Calculated properties

Calculations on SiF$_4$(ads) on clean Ir(111) (0.98 intact molecules per nm²) with r2SCAN+rVV10 yield a net Bader charge on the adsorbate of -0.05 e and a work function change on adsorption of -0.13 eV.

Calculations on SiHI on the Ni/Si-terminated NiSi(010) surface (b < a < c setting) with rev-vdW-DF2 yield a net Bader charge on the adsorbate of -0.13 e, a work function change on adsorption (one adsorbate per 1.16 nm²) of -0.21 eV and a highest harmonic wavenumber of the adsorbate of 2078 cm-1.

Calculations on CO adsorbed on hydroxylated rutile SnO2(110), with 4.7 terminal OH and 4.7 bridging OH per nm² (coverage 0.78 per nm², intact) with r2SCAN+rVV10 yield a net Bader charge on the adsorbate of 0.01 e and a vacuum level shift on adsorption of -0.05 eV.

Calculations on atomic H adsorbed on Rh(111) precovered with 4.0 CH per nm² (1.01 nm² cell) with rev-vdW-DF2 yield a net Bader charge on the adsorbate of -0.15 e, a work function change on adsorption of 0.00 eV and a highest harmonic wavenumber of the adsorbate of 1154 cm-1.

With r2SCAN+rVV10, we obtain for atomic H adsorbed on Ge(100)-(2×1), with one H on each dimer atom (surface coverage 0.78 /nm²) (remark: at best metastable, as a reacted form is lower in r2SCAN+rVV10; a bond of the surface opens) a net Bader charge on the adsorbate of -0.32 e, a vacuum level shift on adsorption of 0.02 eV and a magnitude of the adsorbate's Hirshfeld spin moment of 0.01 μB.

Calculations on O$_2$(ads) on bare β-phase Si$_3$N$_4$(0001) (0.67 intact molecules per nm²) with r2SCAN+rVV10 (remark: the surface is metastable, as it has a lower form; at best metastable, as a reacted form is lower in r2SCAN+rVV10) yield a net Bader charge on the adsorbate of -1.00 e, a vacuum level shift on adsorption of 0.14 eV and a magnitude of the adsorbate's Hirshfeld spin moment of 0.00 μB.

With rev-vdW-DF2, we obtain for SiC adsorbed on Ru/Si-terminated CsCl-type RuSi(110) a net Bader charge on the adsorbate of -0.98 e, a work function change on adsorption (one adsorbate per 0.97 nm²) of 0.02 eV and a highest harmonic wavenumber of the adsorbate of 987 cm-1.

Calculations on NbCl$_5$ adsorbed on silanol-terminated α-quartz SiO$_2$(0001), 9.7 geminal Si–OH nm⁻² (0.70 intact molecules per nm²) with r2SCAN+rVV10 yield a net Bader charge on the adsorbate of -0.03 e and a vacuum level shift on adsorption of 0.15 eV.

With rev-vdW-DF2, we obtain for Hf(N(CH3)2)2Cp adsorbed on Si-terminated HfSi(210) (axes b < c < a) a net Bader charge on the adsorbate of 0.04 e, a work function change on adsorption (one adsorbate per 2.14 nm²) of -0.72 eV and a highest harmonic wavenumber of the adsorbate of 3156 cm-1.

Calculations on cyclo-C(O)CH$_2$CHCHCHCH$_2$CH$_2$CH_ads at the Cu(111) surface with rev-vdW-DF2 yield a net Bader charge on the adsorbate of -0.75 e, a work function change on adsorption (one adsorbate per 0.9 nm²) of -1.07 eV and a highest harmonic wavenumber of the adsorbate of 2992 cm-1.

Calculations on cyclo-C(CHC)CH(O)CHCHCHCH_ads at the Ru(10$\bar{1}$1) surface with rev-vdW-DF2 yield a net Bader charge on the adsorbate of -1.43 e, a work function change on adsorption (one adsorbate per 0.93 nm²) of -0.97 eV and a highest harmonic wavenumber of the adsorbate of 3091 cm-1.

Calculations on cyclo[CH$_2$CH$_2$CH$_2$CH$_2$CH] adsorbed on Si-terminated C54-TiSi$_2$(111) with rev-vdW-DF2 yield a net Bader charge on the adsorbate of -0.64 e, a work function change on adsorption (one adsorbate per 1.36 nm²) of -0.41 eV and a highest harmonic wavenumber of the adsorbate of 3000 cm-1.

Calculations on SiBr$_2$CH$_3$_ads on tungsten (110) with rev-vdW-DF2 (remark: some starts fell apart, so it may be short-lived) yield a net Bader charge on the adsorbate of -0.42 e, a work function change on adsorption (one adsorbate per 1.14 nm²) of -0.51 eV and a highest harmonic wavenumber of the adsorbate of 3037 cm-1.

Calculations on TiF$_4$ adsorbed on the clean anatase TiO$_2$(101) surface (0.86 intact molecules per nm²) with r2SCAN+rVV10 yield a net Bader charge on the adsorbate of -0.10 e and a vacuum level shift on adsorption of 0.65 eV.

With r2SCAN+rVV10, we obtain for GaMe3 adsorbed on Si0.5Ge0.5(100)-(2×1), with one Cl on each dimer atom (0.82 intact molecules per nm²) (remark: one random arrangement of the alloy; at best metastable, as a reacted form is lower in r2SCAN+rVV10) a net Bader charge on the adsorbate of 0.00 e and a vacuum level shift on adsorption of 0.12 eV.

With rev-vdW-DF2, we obtain for cyclo-CH$_2$CH$_2$CH$_2$CH$_2$CH_ads at the Mo(110) surface a net Bader charge on the adsorbate of -0.48 e, a work function change on adsorption (one adsorbate per 1.12 nm²) of -0.90 eV and a highest harmonic wavenumber of the adsorbate of 2999 cm-1.